- NaCl-type Al$_{0.67}$Sc$_{0.33}$N with 2.08% Zn and 2.08% Si substitution on the cation sublattice, zero stress, one Al$_{30}$Sc$_{16}$SiZnN$_{48}$ special quasirandom structure (SQS): r²SCAN (remark: not checked against measurements) lattice constant a 4.221 Å
- otherwise bare Ge(001)-(2×1), reaction SiH2Cl* → SiH2* + Cl* (decomposition of an adsorbed fragment; the group's Cl moves to a surface Ge atom that is three or more bonds from its site, and its Si atom bonds to a surface Ge atom that is two bonds from its site) at the two atoms of one dimer (Ge-SiH2Cl and Sn-Cl), surface cell area 2.56 nm²: RPBE//r²SCAN+rVV10 (remark: not checked against measurements; the reference surface relaxed to a lower form) reaction energy (to the product, at the best site found) 0.19 eV
- interstitial Sn in porous organosilicate glass (SiCOH) (methyl:Si ratio 2:3), charge +2, Fermi level at the gap centre, ⟨lowest-energy site⟩ averaged over the simulation cells: DD-PBE0 on r²SCAN geometries (remark: not checked against measurements; the glass is a bond-switching model) solution energy (against a free Sn atom) -0.37 eV
- C on Si's site with added H near the interface of nitrided SiO2 on 4H-SiC(11-20), site 0.9 Å into 4H-SiC from slab interface 1: HISS (remark: one site in one model; shallow levels aren't counted; the passivant doesn't stay bonded at the defect) stable charge with the Fermi level at the VBM of 4H-SiC 1 e, stable charge with the Fermi level at the CBM of 4H-SiC -1 e
- cobalt disilicide (CoSi$_2$) in Fm$\bar{3}$m, cubic fluorite phase, [211] tensile loading, zero lateral and shear stresses: PBEsol (remark: past the first instability in r2SCAN) true tensile stress (at 10% tensile strain) 15.1 GPa, true tensile stress (at 12.5% tensile strain) 17.0 GPa, true tensile stress (at 15% tensile strain) 21.4 GPa, true tensile stress (at 17.5% tensile strain) 25.1 GPa, true tensile stress (at 20% tensile strain) 28.0 GPa, true tensile stress (at 22.5% tensile strain) 29.8 GPa
- elemental tantalum (Ta) in Im$\bar{3}$m, La dissolved: r²SCAN (remark: this method missed its lab check on differences between solutes) equilibrium activation energy of diffusion by vacancies, from its most stable site 3.27 eV
- oxygen vacancy with 2 incorporated hydrogen atoms near the interface of amorphous Al$_2$O$_3$ on amorphous SiO$_2$, 5.2 Å from interface 1 on the amorphous Al$_2$O$_3$ side: HSE06 (remark: one site in one model; a metastable level; the passivant doesn't stay bonded at the defect; includes a wider rearrangement of the stack; an unsure charge correction; this method missed its lab check) transition level above valence band of amorphous Al2O3 (+4/+3) 4.19 eV
- Zn-alloyed SrHfO$_3$ perovskite with 1 Zn on the Sr sublattice per 8 formula units, relaxed cell with no stress, space-group Pm: r²SCAN+rVV10 (remark: not checked against measurements) effective coordination number of Zn 3.8, largest displacement of Zn from its ideal site 0.80 Å, mean bond length of Hf 2.080 Å, shortest bond of Hf 2.033 Å, effective coordination number of Hf 5.9, largest displacement of Hf from its ideal site 0.10 Å
- c-boron nitride, vacancy–H defect pair (V$_\text{B}$–H$_\text{i}$), charge +1, spin 3/2, about C3v symmetry, nucleus: B with 4 N at 1.53 to 1.57 Å, 1.53 Å from the atom with the most spin, mean of 6 alike: HSE06 (remark: a state with opposed spins is lower; not HSE06's ground state) quadrupole coupling eQVzz/h of ¹¹B 0.29 MHz, field-gradient asymmetry η 0.21, net spin on the atom (in its Voronoi cell) -0.006 electrons, net s spin on the atom (in its PAW sphere) -0.005 electrons, net p spin on the atom (in its PAW sphere) -0.013 electrons
- Ge dangling bond (backed by three Si) with N in place of the Ge near the interface of SiO2 on relaxed Si0.75Ge0.25(001), distance from interface 2 into the Si$_{0.75}$Ge$_{0.25}$: 0.6 Å: HSE06 (remark: one site in one model) net spin moment (charge state -2) 0.00 μB, length of the N atom's shortest bond, to Si (charge state -2) 1.639 Å, intrinsic atomic orbital (IAO) charge of the N atom (charge state -2) -1.13 e
- Hdmap adsorbed on Al-terminated Ni2Al3(10-11), Hdmap: 1-dimethylamino-2-propanol: detailed balance with unit sticking on optB88-vdW//rev-vdW-DF2 (remark: the same calculation in rev-vdW-DF2 missed its lab check on binding energies) log10 of the desorption rate constant in s⁻¹ (200 °C) 4.2, log10 of the desorption rate constant in s⁻¹ (300 °C) 6.7, log10 of the desorption rate constant in s⁻¹ (400 °C) 8.4
- unpassivated Si(100) reconstructed into asymmetric dimers with p(2×2) periodicity, band of the rock of CH3 bonded to C (mixed with the rock of CH3 bonded to N; rock of CH2 bonded to C and N; the higher in wavenumber of 2 such; one mode per cell) at the reacting site after the step Hf(NEtMe)4 → Hf(NEtMe)3* + NEtMe*, 1.2 nm² supercell: PBEsol (remark: the product may have lower forms) harmonic wavenumber 1202 cm-1